PBEsol run on WCo3Al2 (space group P4/mmm), (110) surface, 3.9 Å film finished: E_vac − EF = 4.72 eV
BLYP run on RhCu2 (space group P-3m1), (0001) surface, 6.3 Å film finished: E_vac − EF = 4.72 eV
HSE06 run on cubic Y2IrNi (space group #225), (110) surface plane, film thickness 9.5 Å finished: E_vac − EF = 3.33 eV
r2SCAN run on cubic TaPtCuZn (space group #216), (110) surface plane, film thickness 4.3 Å finished: E_vac − EF = 4.64 eV